thermal ALD of Al3Ti on Al-terminated Al3Ti(110) from TiCpCl3, then AlCl3, then H2, doses: 10 Pa for 2 s then 100 Pa for 10 s then 100 Pa for 10 s, with 5 s purges by a mean-field microkinetic model on optB88-vdW//rev-vdW-DF2 (worse than guessing on published processes) (remark: this model missed its lab check; the model has no sink for the precursor's carbon, so any that stays limits growth; etching, with solid TiC favoured; that may be false, as this functional puts deposition too far uphill; not yet steady) -> net Al growth per cycle (300 °C) -4.2 atoms/nm², net Ti growth per cycle (300 °C) -1.4 atoms/nm²
boron-doped amorphous silica (4 B per 15 Si, Si30B8O72 supercell), one He atom by PBE0-D3(BJ) on r2SCAN+rVV10 geometries (remark: not checked against measurements; the glass is a bond-switching model) -> barrier to permeation (highest point of the easiest path through the glass, relative to the free gas, median over 5 cells) 0.20 eV, barrier to diffusion (highest point of the easiest path through the glass, relative to the lowest site, median over 5 cells) 0.26 eV
HEtCp molecule adsorbed on the (100) surface of rhodium, EtCpH: 1-ethylcyclopentadiene by r2SCAN+rVV10//rev-vdW-DF2 (remark: the same calculation in rev-vdW-DF2 missed its lab check) -> adsorption energy (negative if bound) -3.09 eV, formation energy (against CH4(g) and H2(g)) 4.93 eV
α-cristobalite SiO2(101) with 4.9 single silanols per nm², reaction O-H* + [Cu(iPr-amd)]2 → O-Cu2(iPr-amd)* + HiPr-amd (first ligand exchange; iPr-amd = N,N'-diisopropylacetamidinato), 1.63 nm² cell by HSE06-D3(BJ)//r2SCAN+rVV10 -> theoretical gap of the thin slab with its surface states (before the step) 7.75 eV, highest occupied level of the slab (before the step, relative to vacuum) -9.20 eV, lowest unoccupied level of the slab (before the step, relative to vacuum) -1.45 eV, theoretical gap of the thin slab with its surface states (at the transition state) 3.70 eV, theoretical gap of the thin slab with its surface states (after the step, with any gaseous product gone) 4.44 eV, highest occupied level of the slab (after the step, with any gaseous product gone, relative to vacuum) -5.19 eV
polar orthorhombic ZrO2 (space group 29) with cation-site La at 6.25% and compensating O vacancies on 1.56% of the O sublattice, (111) layer under equibiaxial strain of +1%, one Zr30La2O63 special quasi-random cell, domain-wall-free polarization reversal through the tetragonal phase by DFT (PBEsol) (remark: not checked against measurements; the tetragonal structure is distorted) -> switching barrier 39.6 meV per formula unit, energy of the reversed state relative to the start, with the dopants left in place 32.5 meV per formula unit, spontaneous polarization (half the charge switched along c) 44.6 μC/cm²
HfO2 (hafnia) [Pca21], tungsten-on-hafnium substitution (W_Hf), charge -2, spin 1, about C1 symmetry, nucleus: O with 3 Hf at 2.12 to 2.24 Å and 1 W at 2.20 Å, 2.2 Å from the atom with the most spin by PBEsol on HSE06 geometries (remark: this charge is never the stable one; the electron may be partly the host's own) -> isotropic ¹⁷O hyperfine coupling a -4.29 MHz, axial ¹⁷O hyperfine coupling b (A∥ = a + 2b) 2.28 MHz, quadrupole coupling eQVzz/h of ¹⁷O 1.38 MHz, net spin on the atom (in its Voronoi cell) 0.079 electrons
the aqueous cleavage of the Ga-O bond of GaCl2(H2O)-OGa(OH)2(H2O) (a cluster model of Ga2O3) by HF, 3 further explicit waters, etchant at 1 mol/L, a path on which the metal first binds the new group by ωB97M-V/C-PCM//B3LYP-D4 (remark: this method missed its lab check; the change with temperature is unreliable; the metal has fewer neighbors than in many solids, so may react far more easily than its film; the metal may hold too few waters; ωB97M-V's barriers on metals are below measured ones; forms with a further bridge, which can be much lower, were left out) -> log10 of the Eyring rate per bond in s⁻¹ (80 °C, 1 mol/L of etchant) 10.3
non-crystalline In-Ga oxide of metal composition In:Ga = 1:5, In atom (bonded to 6 O at 2.07 to 2.55 Å), pristine, quenched model 5 by LAK on r2SCAN geometries (remark: such values missed their lab check, which had only other elements; a learned potential made the glass) -> quadrupole coupling C_Q of ¹¹⁵In -253 MHz
an O vacancy near the interface of amorphous SiO2 on β-Ga2O3(-201), 5.7 Å into the amorphous SiO2 from interface 1, at a site bonded to 2 Si by TASK (remark: one site in one model; not converged with the cell's size; the same calculation in HSE06 missed its lab check) -> transition level above valence band of β-Ga2O3 (+2/0) 1.21 eV
MgF2(110), reaction Mg* + 2 F* + en(g) → Mg vacancy + MgF2(en)(g) (en = ethylenediamine) at a top Mg atom (originally bonded to 5 F), 1.58 nm² surface cell by rev-vdW-DF2//r2SCAN+rVV10 (remark: not checked against measurements) -> overall reaction energy per atom removed 3.47 eV
polar orthorhombic (Pca21) HfO2 with Ca on 3.12% of the cation sites and W on 3.12% of the cation sites, fully relaxed, one Hf30CaWO64 SQS, uniform switching through the tetragonal P4_2/nmc structure by r2SCAN+rVV10 -> volume per cation site (at the transition state) 33.38 Å³, theoretical band gap (at the transition state) 3.18 eV
Ge:Cd (Fd-3m, [Cd] = 6.8×10²⁰ cm⁻³, 1.56% of Ge sites), periodic arrangement of neutral dopant atoms, undoped bulk r2SCAN cell dimensions, without spin-orbit coupling, E_CBM evaluated at L by TASK on r2SCAN geometries (remark: not checked against measurements; the band is ill-defined at some k-points) -> spectral weight kept by the unfolded band (at the Fermi surface) 58 %, share of the band on Cd (at the Fermi surface) 9.6 %, share of the band on the replaced atom before doping (at the Fermi surface) 1.6 %
gas-phase abstraction Ru(PhEt)(chd) + F → Ru(cyclo[CH2CHCHCHCHCH])(PhEt) + HF, PhEt: ethylbenzene, chd: 1,3-cyclohexadiene by ωB97X-D3(BJ) -> activation entropy at 298 K and 1 bar (from separated reactants, doublet path) -129.5 J/(mol K), zero-point contribution to the activation enthalpy (from separated reactants, doublet path) -7.3 kJ/mol
Ga vacancy near the interface of a SiO2 layer on a GaN(1-100) substrate, GaN side of interface 2, depth 1.5 Å, 4 N first neighbours by hybrid DFT (HSE06) (remark: one site in one model; the defect moves or rebonds away from this site; this method missed its lab check) -> effective correlation energy U (charge +3) 1.24 eV, effective correlation energy U (charge +2) -0.16 eV, effective correlation energy U (charge +1) 0.24 eV, effective correlation energy U (charge 0) 0.42 eV
surface-bound SiCl2 on (210)-oriented HfSi (silicon termination, axial lengths b < c < a) by r2SCAN+rVV10//rev-vdW-DF2 (remark: the same calculation in rev-vdW-DF2 missed its lab check on binding energies) -> harmonic free energy of adsorption at 10 Pa (200 °C) -1.55 eV, harmonic free energy of adsorption at 10 Pa (300 °C) -1.29 eV, harmonic free energy of adsorption at 10 Pa (400 °C) -1.04 eV
cuprite copper(I) oxide, rhenium-on-copper substitution (Re_Cu) by r2SCAN with HSE06 band edges (remark: spin-orbit coupling matters here, and is left out; less sure for a partly filled d or f shell) -> transition level above valence band (+1/0) 1.23 eV, transition level below conduction band (+1/0) 0.80 eV, transition level above valence band (0/-1) 1.67 eV, transition level below conduction band (0/-1) 0.37 eV